According to r2SCAN+rVV10, SnNb2AsO7F(11-1) [Pc] has a surface energy of 0.81 J m-2.

At the HSE06 level, barium lead zirconium oxide (Ba3PbZrO7) [I4mm] shows a calculated minimum direct band gap of 3.16 eV, a calculated electronic band gap Eg with SOC included of 2.50 eV, a crystal density of 6.98 g/cm^3 and an energy relative to the most stable decomposition products of 11 meV/atom.

At the r2SCAN+rVV10 level, cesium calcium iodide (Cs4CaI6) [R-3c] shows a crystal density of 4.06 g/cm^3, an energy relative to the most stable decomposition products of 4 meV/atom and a crystal binding energy relative to isolated atoms of 3.10 eV per atom.

According to RPA, on RPBE's structures, the (10-10) surface of NiAs-type PtSn [P63/mmc] (sites: 2) has an adsorption energy of CO in the random phase approximation of -0.06 eV.

According to r2SCAN+rVV10, Bi3Sb2Cl15 [Cc] has a K0 of 12 GPa.

According to r2SCAN, palladium bismuth arsenide (Pd7BiAs2) [I4/mmm] has a volume of 17.0 Å^3/atom.

At the LDA level, Al4SiC4 [Pmmn] shows a crystal density of 3.11 g/cm^3. Measurements on Al4SiC4 (hexagonal, P63mc) find a density of 3.03 g/cm³.

At the r2SCAN+rVV10 level, the (0001) surface of NaLiTlMgSbSe4 [R3m] (remark: may be polar) shows a surface energy of 0.66 J m-2.